Computed values

DFT-PBEsol run on ordered Mg0.6Cd0.4O(010) slab (Immm), d_slab = 6.7 Å finished: specific surface energy = 0.8 J/m2
r²SCAN+D3(BJ) run on LiTi2O4(010) slab (Imm2), d_slab = 6.0 Å (remark: doubtful: it includes the strain energy of another functional's geometry) finished: specific surface energy = 1.2 J/m2
PBEsol+D3 run on ilmenite-type potassium metaantimonate(10-11) slab, d_slab = 4.5 Å (remark: doubtful: it includes the strain energy of another functional's geometry) finished: specific surface energy = 0.8 J/m2
MACE-MPA-0 (machine-learned potential) run on TiNbO4(100) slab (P-42_1m), d_slab = 9.4 Å finished: specific surface energy = 0.6 J/m2